Calculated properties

GGA-PBEsol run on Mg6AuBi2 (P-62m), (10-10) facet, 19.8 Å film finished: surface energy = 0.52 J/m²